Computed values

PBEsol run on LuVBiO in Pmma finished: average volume per atom = 20.2 Å³/atom
PET-OMat-S (machine-learned potential) run on FeCoPd6 in P4/mmm, -2.25% biaxial strain in the (001) plane finished: energy relative to the unstrained structure = 8.384 meV/atom, average in-plane stress (tensile positive) = -4.346 GPa
r2SCAN run on CoAg in P3m1 finished: density of states N(E) averaged over approximately E_F ± 0.2 eV = 0.518 states/eV per atom, average Fermi velocity = 5.197 10⁵ m/s, spin polarization ratio near the Fermi energy = -50.87 %, maximum local spin moment = 2.057 Bohr magnetons
PET-OMAD-S (machine-learned potential) run on SrZnIn in C2/m finished: G_VRH = 24.13 GPa, E_Hill = 59.90 GPa, Voigt-Reuss-Hill Poisson ratio ν_VRH = 0.241, longitudinal sound velocity v_l (polycrystalline) = 3.494 km/s, v_t (polycrystal) = 2.041 km/s, Debye temperature from elastic constants = 228.7 K
r2SCAN run on CuSn2 in Fm-3m, in the IrSn2 lattice finished: G_VRH = 13.34 GPa, E_Hill = 37.97 GPa, stiffness matrix element C11 = 128.1 GPa, stiffness matrix element C12 = 60.23 GPa, stiffness matrix element C44 = 6.28 GPa, Voigt-Reuss-Hill Poisson ratio ν_VRH = 0.424
HSE06 run on ordered Mg0.5Hg0.25Zn0.25S in Cm finished: unit-cell edge length a = 13.22 angstrom, lattice constant b = 4.000 angstrom, c-axis length = 6.968 angstrom, mass density = 4.052 g/cc, mean nearest-neighbour (NN) spacing = 2.412 angstrom, angle between the a and c axes of the conventional cell = 99.92 degrees
PBEsol run on Pd2PtAuZn in Cmcm finished: Debye temperature from elastic constants = 261.4 K
SevenNet-0 (machine-learned potential) run on Ag4PdCu3 in C2/m (remark: without LO-TO splitting) finished: ω_max(Γ) = 217 cm⁻¹
SOGGA run on tantalum diarsenide in C2/m, uniaxial [010] strain of -3% finished: energy relative to the unstrained structure = 10.90 meV/atom, uniaxial stress (tension positive) = -6.747 GPa
HSE06+D3 run on C16H28CuN2O2 in C2/c, ε_biax = -0.75% in the (100) plane finished: maximum first-shell C–neighbour separation r_max = 1.505 angstrom
AM05 run on Hf3NbS8 in R-3m finished: density of states N(E) averaged over approximately E_F ± 0.4 eV = 0.304 states/eV per atom
HSE06 run on Sn2Te3 in R-3m finished: density of states N(E) averaged over approximately E_F ± 0.2 eV = 0.307 states/eV per atom
PET-MAD-S 1.6 (machine-learned potential) run on Ta2NbIr3Al3 in Amm2 finished: average volume per atom = 15.5 Å³/atom
r2SCAN run on NaLi2WO4 in I-42m finished: enthalpy of formation = -2.11 eV atom⁻¹
LDA run on uranium monoarsenide in P63/mmc finished: net magnetic moment μ = 1.32 μ_B/atom
TASK run on α-PbO in P4/nmm, +2.25% shear strain between [100] and [001] finished: directionally averaged hole effective mass (harmonic mean) = 2.779 m₀